- tetragonal AlNaSe₂ (I4̄2d, #122), neutral aluminum-on-sodium antisite, 32-atom simulation cell, with respect to the elemental phases: PET-OMat-S (machine-learned potential) formation energy 2.84 eV
- monoclinic SbTe₅ (P2/m, #10), neutral tellurium vacancy (next to 6 Te), supercell of 48 atoms, under antimony-rich conditions: r2SCAN+SOC (remark: doubtful: it includes the strain energy of another functional's geometry) formation energy 0.59 eV
- orthorhombic AuBaS₃Sc (Cmcm, #63), neutral interstitial sulfur, 36-atom simulation cell, with respect to the elemental phases: r²SCAN formation energy 1.04 eV
- cubic CuInNi₄ (F4̄3m, #216), neutral nickel vacancy, 24-atom simulation cell, with respect to the elemental phases: HSE06 (remark: doubtful: it includes the strain energy of another functional's geometry) formation energy -3.19 eV
- trigonal Pt₃Se₈Ta (P3̄m1, #164), neutral selenium vacancy (site 2 of 4), 36-atom simulation cell, with respect to the elemental phases: OFR2 (remark: doubtful: it includes the strain energy of another functional's geometry) formation energy 1.84 eV
- trigonal Ba₆RhSb₂ (P31m, #157), neutral antimony vacancy, 27-atom simulation cell, with respect to the elemental phases: HSE06 (remark: doubtful: it includes the strain energy of another functional's geometry) formation energy 3.60 eV
- Pt2Cu3 (P42/m), neutral Pt vacancy, 40-atom cell, Cu-rich: PBEsol formation energy 1.15 eV
- monoclinic HgSe₂Tl₂ (P2₁/c, #14), neutral interstitial mercury, 30-atom simulation cell, with respect to the elemental phases: LDA (remark: doubtful: it includes the strain energy of another functional's geometry) formation energy 0.38 eV
- monoclinic GeNi₇PdSi₇ (Pm, #6), neutral silicon vacancy (site 4 of 7), 32-atom simulation cell, with respect to the elemental phases: HSE06 (remark: doubtful: it includes the strain energy of another functional's geometry) formation energy 1.70 eV
- tetragonal Hf₃Ir₁₂Sc (P4/mmm, #123), neutral iridium vacancy (site 1 of 5), 32-atom simulation cell, with respect to the elemental phases: r²SCAN formation energy 2.68 eV
- triclinic Ag₇Cu (P1̄, #2), neutral copper-on-silver antisite (site 1 of 4), supercell of 24 atoms, under copper-rich conditions: HSE06 (remark: doubtful: it includes the strain energy of another functional's geometry) formation energy 0.20 eV
- Rh3CoNi3Al7 (P1), neutral Co-on-Ni antisite (next to 8 Al, 2 Co and 4 Rh), 28-atom cell, from the pure elements: r2SCAN+rVV10 formation energy 0.10 eV
- cubic Ag₄BiSb (F4̄3m, #216), neutral bismuth-on-antimony antisite, 48-atom simulation cell, with respect to the elemental phases: PBEsol (remark: doubtful) formation energy -0.26 eV
- monoclinic C₇GeSi₆Sn₂ (Cm, #8), neutral tin vacancy (site 2 of 2), 32-atom simulation cell, with respect to the elemental phases: PBEsol formation energy 3.71 eV
- tetragonal BaCu₂P₂ (P4/nmm, #129), neutral barium vacancy, 30-atom simulation cell, with respect to the elemental phases: PET-OMat-S (machine-learned potential) formation energy 3.54 eV
- TiSn2Pt2Se10, neutral Se vacancy (next to 1 Pt and 2 Sn) in a sheet, 30-atom cell, from the pure elements: MACE-MPA-0 (machine-learned potential) formation energy 1.05 eV
- triclinic Cd₃S₅Se₃Zn₅ (P1, #1), neutral selenium vacancy (next to 4 Zn), 32-atom simulation cell, with respect to the elemental phases: PET-MAD-S 1.6 (machine-learned potential) formation energy 4.14 eV
- monoclinic GeSi₉Sn₄ (Cm, #8), neutral tin vacancy (site 4 of 4), 42-atom simulation cell, with respect to the elemental phases: PET-OMAD-S (machine-learned potential) (remark: doubtful: a label or description may not fit the structure that was computed) formation energy 1.63 eV
- Ga3AsSb2 (Pmm2), neutral As interstitial, 24-atom cell, from the pure elements: PBEsol (remark: doubtful) formation energy 1.96 eV
- monoclinic As₂In₅Sb₃ (C2/m, #12), neutral interstitial oxygen atom, 30-atom simulation cell, with respect to the elemental phases: r²SCAN formation energy -1.79 eV
- orthorhombic MnS₄Y₂ (Cmc2₁, #36), neutral sulfur vacancy (site 3 of 4), 28-atom simulation cell, with respect to the elemental phases: GAM (remark: not the ground state; doubtful: it includes the strain energy of another functional's geometry) formation energy 3.63 eV
- cubic AlO₆Sr₂Zr (Fm3̄m, #225), neutral oxygen vacancy, 30-atom simulation cell, with respect to the elemental phases: HSE06 (remark: doubtful: it includes the strain energy of another functional's geometry) formation energy -1.33 eV
- Ta2W3MoN6 (Cm), neutral O interstitial, 36-atom cell, from the pure elements: TM (remark: doubtful: it includes the strain energy of another functional's geometry) formation energy 3.66 eV
- monoclinic GaIn₅P₆ (C2, #5), neutral indium-on-phosphorus antisite (site 1 of 3), 36-atom simulation cell, with respect to the elemental phases: PET-OMat-S+D3(BJ) (machine-learned potential) formation energy 2.60 eV